Al4VO7 [Cmcm]; r²SCAN+U shifted to the HSE06 gap; theoretical E_onset − Eg: 0.92 eV; direct absorption onset at α = 10 μm⁻¹: 6.74 eV; direct-transition absorption coefficient α(589 nm): 0.00 per μm; ideal solar cell efficiency for a 0.5 μm thick absorber with direct absorption only: 2.7 %
As2 Mg1 Se4 [C2/m]; r²SCAN shifted to the HSE06 gap; theoretical E_onset − Eg: 0.25 eV; direct absorption onset at α = 10 μm⁻¹: 1.80 eV; direct-transition absorption coefficient α(589 nm): 18 per μm; ideal solar cell efficiency for a 0.5 μm thick absorber with direct absorption only: 25.5 %
Cu1 La1 Mn1 Se3 [P21/m]; r²SCAN shifted to the HSE06 gap; theoretical E_onset − Eg: 0.39 eV; direct absorption onset at α = 10 μm⁻¹: 2.78 eV; direct-transition absorption coefficient α(589 nm): 1.9 per μm; ideal solar cell efficiency for a 0.5 μm thick absorber with direct absorption only: 19.6 %
Ca3 Cr1 N8 Ta3 [R-3m]; r²SCAN shifted to the HSE06 gap; theoretical E_onset − Eg: 0.00 eV; direct absorption onset at α = 10 μm⁻¹: 1.66 eV; direct-transition absorption coefficient α(589 nm): 13 per μm; ideal solar cell efficiency for a 0.5 μm thick absorber with direct absorption only: 33.0 %
Bi(SH)S [Pnma]; r²SCAN shifted to the HSE06 gap + spin-orbit coupling; theoretical E_onset − Eg: 0.40 eV; direct absorption onset at α = 10 μm⁻¹: 2.40 eV; direct-transition absorption coefficient α(589 nm): 1.5 per μm; ideal solar cell efficiency for a 0.5 μm thick absorber with direct absorption only: 16.3 %
C8N4S3 [P21/c]; r²SCAN+rVV10 shifted to the HSE06 gap; theoretical E_onset − Eg: 0.03 eV; direct absorption onset at α = 10 μm⁻¹: 2.86 eV; direct-transition absorption coefficient α(589 nm): 0.00 per μm; ideal solar cell efficiency for a 0.5 μm thick absorber with direct absorption only: 14.8 %
SrBe2As2 [P-3m1]; r²SCAN shifted to the HSE06 gap; theoretical E_onset − Eg: 0.98 eV; direct absorption onset at α = 10 μm⁻¹: 2.47 eV; direct-transition absorption coefficient α(589 nm): 0.63 per μm; ideal solar cell efficiency for a 0.5 μm thick absorber with direct absorption only: 9.8 %
AgBiS2 [R-3m]; r²SCAN+rVV10 shifted to the HSE06 gap; theoretical E_onset − Eg: 0.76 eV; direct absorption onset at α = 10 μm⁻¹: 2.87 eV; direct-transition absorption coefficient α(589 nm): 0.00 per μm; ideal solar cell efficiency for a 0.5 μm thick absorber with direct absorption only: 6.1 %
RaEu2NiO5 [Immm]; r²SCAN+U shifted to the HSE06 gap; theoretical E_onset − Eg: 0.07 eV; direct absorption onset at α = 10 μm⁻¹: 2.65 eV; direct-transition absorption coefficient α(589 nm): 0.00 per μm; ideal solar cell efficiency for a 0.5 μm thick absorber with direct absorption only: 10.5 %
C7H8CuN4S2 [P-1]; r²SCAN+rVV10 shifted to the HSE06 gap; theoretical E_onset − Eg: 0.05 eV; direct absorption onset at α = 10 μm⁻¹: 2.98 eV; direct-transition absorption coefficient α(589 nm): 0.00 per μm; ideal solar cell efficiency for a 0.5 μm thick absorber with direct absorption only: 15.1 %
Cl8 Mn1 Rb1 Zn2 [P-1]; r²SCAN+U+rVV10 shifted to the HSE06 gap; theoretical E_onset − Eg: 0.10 eV; direct absorption onset at α = 10 μm⁻¹: 1.39 eV; direct-transition absorption coefficient α(589 nm): 4.5 per μm; ideal solar cell efficiency for a 0.5 μm thick absorber with direct absorption only: 29.4 %
SrZnSbBr [R-3m]; r²SCAN+rVV10 shifted to the HSE06 gap; theoretical E_onset − Eg: 0.79 eV; direct absorption onset at α = 10 μm⁻¹: 2.52 eV; direct-transition absorption coefficient α(589 nm): 5.1 per μm; ideal solar cell efficiency for a 0.5 μm thick absorber with direct absorption only: 11.6 %
Ag1 In1 Se2 [Pna21]; r²SCAN+rVV10 shifted to the HSE06 gap; theoretical E_onset − Eg: 0.07 eV; direct absorption onset at α = 10 μm⁻¹: 2.51 eV; direct-transition absorption coefficient α(589 nm): 7.6 per μm; ideal solar cell efficiency for a 0.5 μm thick absorber with direct absorption only: 30.0 %
In2 Te3 [C2/m]; r²SCAN+rVV10 shifted to the HSE06 gap; theoretical E_onset − Eg: 0.24 eV; direct absorption onset at α = 10 μm⁻¹: 1.99 eV; direct-transition absorption coefficient α(589 nm): 14 per μm; ideal solar cell efficiency for a 0.5 μm thick absorber with direct absorption only: 26.5 %
Br1 Cl3 Co1 Cu1 [P1]; r²SCAN+U+rVV10 shifted to the HSE06 gap; theoretical E_onset − Eg: 0.05 eV; direct absorption onset at α = 10 μm⁻¹: 2.35 eV; direct-transition absorption coefficient α(589 nm): 0.00 per μm; ideal solar cell efficiency for a 0.5 μm thick absorber with direct absorption only: 17.3 %
Cs1 Mo1 O8 V2 [P-1]; r²SCAN+U shifted to the HSE06 gap; theoretical E_onset − Eg: 0.09 eV; direct absorption onset at α = 10 μm⁻¹: 3.04 eV; direct-transition absorption coefficient α(589 nm): 1.3 per μm; ideal solar cell efficiency for a 0.5 μm thick absorber with direct absorption only: 27.1 %